Compound & System & Theory & Remark & Result \\
\hline
amorphous SiO2 with 4.1×10¹⁴ OH/cm² & (tert-butylimido)tris(dimethylamido)tantalum adsorbed on a full inhibitor layer of (dimethylamino)trimethylsilane (bound by SiMe3(NMe2) + H* → SiC3H9* + C2H7N; 2.8 per nm²), less one molecule per cell,, 1.45 nm² periodic slab model & transition-state theory on rev-vdW-DF2//r2SCAN+rVV10 & not checked against measurements; one patch of a glass that a learned potential made; the slab has a lower form; with estimated vibrations & log10(k_des/s⁻¹) for molecular desorption at 150 °C 12.9 \\
H-passivated Si(110) with a single H bonded to every outermost Si atom & Mo(CO)6 adsorbed, 1.25 nm² periodic slab model & transition-state theory on optB88-vdW//r2SCAN+rVV10 & not checked against measurements & log10(k_des/s⁻¹) for molecular desorption at 150 °C 12.4 \\
bare Cu(111) slab & bis(ethylcyclopentadienyl)ruthenium adsorbed on a full inhibitor layer of butyltrihydroxysilane (bound by Si(nBu)(OH)3 → SiC4H11O3* + ½ H2; 5.4 per nm²), 1.48 nm² periodic slab model & transition-state theory on optB88-vdW//r2SCAN+rVV10 & not checked against measurements; the reference layer relaxed to a lower form; with estimated vibrations & log10(k_des/s⁻¹) for molecular desorption at 150 °C 11.2; log10(k_des/s⁻¹) for molecular desorption at 250 °C 12.6 \\
bare TiN(100) & bis(ethylcyclopentadienyl)ruthenium adsorbed on a full inhibitor layer of 1-octanethiol (bound by OctSH → C8H17S* + ½ H2; 5.6 per nm²), less one molecule per cell,, 1.78 nm² cell & transition-state theory on optB88-vdW//r2SCAN+rVV10 & not checked against measurements; the reference layer relaxed to a lower form; with estimated vibrations & log10(k_des/s⁻¹) for molecular desorption at 150 °C 10.1; log10(k_des/s⁻¹) for molecular desorption at 250 °C 11.7; log10(k_des/s⁻¹) for molecular desorption at 350 °C 12.7 \\
amorphous HfO2 with 6.7×10¹⁴ OH/cm² & HfCl4 adsorbed on a full inhibitor layer of butanoic acid (bound by nPrCOOH + OH* → C4H7O2* + H2O; 5.0 per nm²), 1.19 nm² periodic slab model & transition-state theory on ωB97M-V//r2SCAN+rVV10 & not checked against measurements; one patch of a glass that a learned potential made; with estimated vibrations & log10(k_des/s⁻¹) for molecular desorption at 150 °C 11.4; log10(k_des/s⁻¹) for molecular desorption at 250 °C 12.4; log10(k_des/s⁻¹) for molecular desorption at 350 °C 13.1 \\